Simulation summary

C6Br3Cl3 (space group C2/c) by r²SCAN+D3(BJ) -> mean radius of the first coordination shell around the chlorine site 1.704 Å
BaAgCl$_{6}$ (space group C2/m, no. 12) by PBEsol -> mean radius of the first coordination shell around the chlorine site 2.445 Å
tungsten oxytrichloride (WOCl$_{3}$) (space group C2/m, no. 12) by r²SCAN+rVV10 -> mean radius of the first coordination shell around the chlorine site 2.374 Å
C$_{10}$H$_{10}$Cl$_{6}$IN$_{2}$P (space group C2/m, no. 12) by r²SCAN+D3(BJ) -> mean radius of the first coordination shell around the chlorine site 2.161 Å
C$_{3}$Cl$_{3}$BrN$_{2}$S$_{3}$ (space group P2$_{1}$/m, no. 11) by r²SCAN+D3(BJ) -> mean radius of the first coordination shell around the chlorine site 1.782 Å
PdHCl$_{6}$ (space group C2/m, no. 12) by r²SCAN+D3(BJ) -> mean radius of the first coordination shell around the chlorine site 2.054 Å
LiCdCl$_{3}$ (space group C2/m, no. 12) by r²SCAN+D3(BJ) -> mean radius of the first coordination shell around the chlorine site 2.497 Å
C6Cl6 (space group P21/c) by HSE06+D3 -> mean radius of the first coordination shell around the chlorine site 1.698 Å
C$_{6}$H$_{4}$ClNO (space group P2$_{1}$, no. 4) by r²SCAN+D3(BJ) -> mean radius of the first coordination shell around the chlorine site 1.732 Å
cesium uranyl chloride (Cs$_{2}$UO$_{2}$Cl$_{4}$) (space group C2/m, no. 12) by PBEsol -> mean radius of the first coordination shell around the chlorine site 2.650 Å
SbAlCl$_{6}$ (space group C2/m, no. 12) by HSE06+D3 -> mean radius of the first coordination shell around the chlorine site 2.209 Å
C3H3ClN2O3 (space group P21/m) by r²SCAN+D3(BJ) -> mean radius of the first coordination shell around the chlorine site 1.678 Å
C$_{7}$H$_{4}$Cl$_{2}$Se (space group P2$_{1}$/m, no. 11) by r²SCAN+D3(BJ) -> mean radius of the first coordination shell around the chlorine site 1.733 Å